Q: What does v2-sregTM give for the point defect O(N) (site 3 of 8) in ordered Sc0.375In0.125Al0.5N (Pm, no. 6) (x_O = 12.5%)?
A: The calculated width of the largest electronic gap close to E_F is 1.354 eV and the calculated highest occupied to lowest unoccupied eigenvalue gap is 0.000 eV.

Q: What does HSE06 hybrid DFT give for a neutral Se-on-Mo antisite (site 1 of 2) in a sheet of WMo2Se6 (27-atom cell)?
A: The calculated width of the largest electronic gap close to E_F is 0.710 eV and the calculated highest occupied to lowest unoccupied eigenvalue gap is 0.348 eV.

Q: What does HSE06 hybrid DFT give for TiSnS4 (P222_1, no. 17)?
A: The calculated width of the largest electronic gap close to E_F is 2.568 eV and the calculated highest occupied to lowest unoccupied eigenvalue gap is 2.568 eV.

Q: What does r²SCAN+D3(BJ) give for the neutral point defect V(La) (site 2 of 3) in La3YO6 (P-6m2, no. 187) (simulation box of 30 atoms)?
A: The calculated width of the largest electronic gap close to E_F is 2.893 eV and the calculated highest occupied to lowest unoccupied eigenvalue gap is 0.000 eV.

Q: What does HSE06 hybrid DFT give for vanadium replacing Li in LiLa2FeO6 (R-3, no. 148) (1 out of 4) (remark: not the ground state; doubtful)?
A: The calculated width of the largest electronic gap close to E_F is 2.320 eV, the calculated highest occupied to lowest unoccupied eigenvalue gap is 2.320 eV, the cell spin magnetic moment is 10 Bohr magnetons and the highest spin moment of any atom is 3.458 Bohr magnetons.

Q: What does HSE06 hybrid DFT give for the point defect Pb(Sb) (3-fold site) in a sheet of ordered ScSbSe1.5Te1.5 (x_Pb = 12.5%)?
A: The calculated width of the largest electronic gap close to E_F is 0.979 eV and the calculated highest occupied to lowest unoccupied eigenvalue gap is 0.000 eV.

Q: What does r2SCAN meta-GGA give for the point defect Sb(S) (site 2 of 3) in wurtz-stannite Cu2MnSiS4 (1 out of 16)?
A: The calculated width of the largest electronic gap close to E_F is 0.656 eV and the calculated highest occupied to lowest unoccupied eigenvalue gap is 0.000 eV.

Task: estimate the N12-SX result for ordered Ge0.5Si0.5O2 (I4_1md, no. 109).
Answer: calculated width of the largest electronic gap close to E_F 5.694 eV and calculated highest occupied to lowest unoccupied eigenvalue gap 5.694 eV

Q: What does HSE06 hybrid DFT give for MoCoGa (F-43m, no. 216)?
A: The calculated width of the largest electronic gap close to E_F is 0.317 eV and the calculated highest occupied to lowest unoccupied eigenvalue gap is 0.317 eV.

Experiment gives Ga0.8Al0.2As (alloy, F-43m) a band gap of 1.76 eV (film, low temperature, -400 mV bias, photocurrent onset).
Q: What does HSE06 hybrid DFT give for ordered Ga0.8Al0.2As (I-4m2, no. 119)?
A: The calculated width of the largest electronic gap close to E_F is 1.591 eV and the calculated highest occupied to lowest unoccupied eigenvalue gap is 1.591 eV.

Q: What does HSE06 hybrid DFT give for SrTaF7 (P2_1/m, no. 11)?
A: The calculated width of the largest electronic gap close to E_F is 7.808 eV and the calculated highest occupied to lowest unoccupied eigenvalue gap is 7.808 eV.

Q: What does HSE06 hybrid DFT give for the point defect Cl(O) (site 3 of 4) in ordered CuIn0.75Ga0.25O2 (P2/m, no. 10) (1 out of 16)?
A: The calculated width of the largest electronic gap close to E_F is 1.167 eV and the calculated highest occupied to lowest unoccupied eigenvalue gap is 0.000 eV.